{"formula": "fourth transition state in the aqueous oxidation of the Cd-Se bond of Cd(OH)(H2O)2-SeH (a cluster model of CdSe) by Br2", "case": "3 further explicit waters, etchant at 1 mol/L, multistep oxidation; at this point: Cd-Br forms", "xc": "ωB97M-V/SMD//B3LYP-D4", "WBI(Cd–Se_leaving)": 0.20, "charge of the central Cd in Knizia's intrinsic atomic orbital scheme [e]": 1.52, "IAO charge on the leaving Se [e]": 0.13, "Wiberg index for the partially formed Cd-Br bond": 0.04}